Calculated properties

elementary step Al(C2H5)3* + NiCl2* → Al(C2H5)3Cl* + NiCl* on Al-terminated Ni2Al3(10-11) / harmonic transition-state theory on RPBE//rev-vdW-DF2 (remark: a reactant or product has no intact minimum; further bonds break past the saddle) / log10 of the reverse rate constant in s⁻¹ at 300 °C, per site at unit coverages: 2.8
RhSi (Pnma), molybdenum diffusing by the vacancy mechanism, substitutional on the Rh site, paired with a Rh vacancy, b < a < c setting, chemical potentials limited by the elemental phases or spontaneous vacancy formation, competing compounds neglected / PBEsol on r2SCAN geometries (remark: the same calculation in r2SCAN missed its lab check; an upper bound; diffusion in real samples may be far faster) / Q with thermal equilibrium vacancies (Rh-rich limit): 5.45 eV / Q with thermal equilibrium vacancies (Si-rich limit): 3.68 eV
4H-SiC(000-1), with one H on each top C atom, etch step H2O2(g) → H2O (near the surface, with no covalent bond to it) + O (on the site's neighbour Si and a further C), with the surface's Si-C parted (the first reaction of H2O2 near the C-Si back bond of (*Si)3CH), 0.98 nm² cell / r2SCAN+rVV10 (remark: a structure isn't fully relaxed; on the hexagonally stacked one of this polytype's two terraces) / vibrational zero-point correction to ΔE‡ with respect to the pre-reaction adsorption complex: -0.08 eV / ZPE(TS) − ZPE(separated reactants): -0.05 eV
m-HfO2, sulfur-on-oxygen substitution adjacent to an oxygen monovacancy, 3-fold Hf-coordinated O site (mean distance 2.08 Å) and 3-fold Hf-coordinated O site (mean distance 2.08 Å), total magnetic moment 0 μB for q = 0 and 1 μB for q = -1, metastable configuration for q = 0 / r2SCAN (remark: one charge is never the lowest (negative U); from an extrapolated curve; such values missed their lab check) / lattice relaxation energy in charge state -1, starting from the relaxed structure of charge state 0: 0.68 eV / electron–phonon coupling strength (Huang–Rhys factor) in charge state -1, from the geometry of charge state 0: 21
an extra Mo atom in amorphous SiOₓ with x = 1.75, charge +1, mean over cells / r2SCAN (remark: not checked against measurements; the glass is a bond-switching model) / barrier to diffuse 10 Å from its lowest-energy site: 1.15 eV
As substituting for Sn in free-standing monolayer 1T-SnSe2 / HSE06 (remark: such sites, shapes and spins missed their lab check) / net magnetic moment from spin at q = -1: 0.0 μB / shortest As–Se interatomic distance at charge -1: 2.70 Å / Bader (QTAIM) charge of the As atom, q = -1: 0.74 e
SiO2-on-GaN heterostructure with (1-100) substrate orientation, Ga atom (bonded to 3 N at 1.97 to 2.07 Å and 1 Ga at 2.65 Å; 1.9 Å from the defect's centre; 4.5 Å into the GaN from the interface) (the lower in binding energy of 2 such) at an N vacancy (charge -1; 3.4 Å into the GaN from the interface) in a stack / HSE06 ΔSCF (remark: atoms' shifts narrowly missed their lab check; one small model of the interface) / Ga 2p core-level shift (CLS) referenced to the same atom in the defect-free cell: -0.97 eV
isolated Pb atom on 2×1-reconstructed Si(100) with each dimer atom capped by one H / rev-vdW-DF2 (remark: the same calculation in r2SCAN+rVV10 missed its lab check on metal adatoms) / adatom adsorption energy, E_ads = E(slab+atom) − E(slab) − E(atom): -2.001 eV